formula, symmetry, system, method, remark, formation enthalpy [eV]
Pd2CuSn, P4/mmm, "neutral Sn_Pd, 32-atom cell, from the pure elements", r2SCAN+D3(BJ)-ATM, doubtful, 1.96
Sc2Ti2BiSb, I4mm, "neutral Sb_Ti, 30-atom cell, from the pure elements", MACE-MPA-0 (machine-learned potential), -, 0.72
AgCd3PS6, Cc, "neutral Li_i, 44-atom cell, from the pure elements", TM, doubtful: it includes the strain energy of another functional's geometry, -0.62
ordered Cd0.25Zn0.75O, P21, "neutral Vac_Cd, 32-atom cell, from the pure elements", DFT-HSE06, doubtful: it includes the strain energy of another functional's geometry, 5.50
YRuZn2, I4/mmm, "neutral Y_Zn, 32-atom cell, from the pure elements", DFT-PBEsol, -, 1.30
Nb3Mo5, Im-3m, "neutral Vac_Nb, 32-atom cell, Nb-rich", DFT-PBEsol, -, 4.62
CoSi4, P3121, "neutral Vac_Si (site 2 of 3), 30-atom cell, Si-rich", DFT (LDA), doubtful: it includes the strain energy of another functional's geometry, 2.08
Mg3Ga2O6, R3m, "neutral Vac_O (site 3 of 6), 33-atom cell, from the pure elements", DFT-HSE06, doubtful: it includes the strain energy of another functional's geometry, 4.19